Simulation summary

1. MgZnC [No. 123], periodic 2/2 multilayer: DFT-HSE06 median energy of the optical transitions 5.470 eV
2. CuScS2 [I-42d]: HSE12s median energy of the optical transitions 5.875 eV
3. Sc2AlGaN4 [Pm], 3 + 3 superlattice: r²SCANh median energy of the optical transitions 7.398 eV
4. CuHg2BSe2S2 [P-4], 2 + 2 superlattice: DFT-r2SCAN median energy of the optical transitions 3.018 eV